Simulation summary

Co4Ga3Mn (space group R-3m) was studied in r²SCAN, where its bare plasma frequency ω_pl equals 3.52 eV, its root-mean-square Fermi velocity equals 3.62 ×10⁵ m/s, its product of resistivity and mean free path equals 16.7 ×10⁻¹⁶ Ω m², its minimum plasma frequency equals 0.97 eV, its ħω_p (max) equals 4.25 eV and its resistivity–mean free path product along the best axis equals 11.4 ×10⁻¹⁶ Ω m².

Al2MgO6Te (space group C2/c) was studied in r2SCAN shifted to the HSE06 gap, where its static refractive index n(0) equals 1.90, its high-frequency relative permittivity equals 3.63, its 589 nm refractive index equals 1.95, its double refraction at long wavelengths equals 0.091, its optical anisotropy Δn (589 nm) equals 0.101 and its constringence equals 30.

Within r²SCAN, Mg3Co4Si4 (space group I-43m) is found to have a R(450 nm) of 44 %, a R(550 nm) of 45 %, a R(633 nm) of 36 % and a R(650 nm) of 35 %.

Within r2SCAN+rVV10 shifted to the HSE06 gap, BaSnBr6 (space group C2/m) is found to have an index of refraction at 589 nm for light polarized 29° from the c-axis of 2.11, a n (E ∥ b, λ = 589 nm) of 2.13 and a 589 nm refractive index along an indicatrix axis inclined at 46° to a of 2.34.

LaSb3Sr3 (space group Cc) was studied in r2SCAN+rVV10, where its bulk elastic modulus equals 41 GPa.

Within r²SCAN, Mg2NiCuGe2 (space group Ibam) is found to have a DOS at the Fermi level of 0.44 per eV per atom.

Al5Pt3Zr2 (space group Cmc21) was studied in r²SCAN, where its DOS at the Fermi level equals 0.37 per eV per atom.

C45H27EuO6 (space group P1) was studied in r2SCAN+rVV10, where its average Bader volume per Eu atom equals 15.2 Å³, its average Bader volume per H atom equals 7.2 Å³, its average Bader volume per C atom equals 10.2 Å³ and its average Bader volume per O atom equals 15.0 Å³.